rVV10 gives Zr3S3Se2Te (space group #156) (remark: doubtful) a density of states within about 0.4 eV of the Fermi level of 0.257 states/eV per atom.

HSE06 gives the (10-10) surface of Sc2Co3Al (space group #194) (d_slab = 13.0 Å) (remark: doubtful: it includes the strain energy of another functional's geometry) a surface energy of -0.16 J/m².

r2SCAN predicts that Ga2Sn2Bi (space group P4/mbm) has a volume of 25.1 Å³ per atom.

PBEsol+D3 gives BaAu2Sn (space group R-3m) (remark: doubtful: it includes the strain energy of another functional's geometry) a formation energy of -0.50 eV per atom.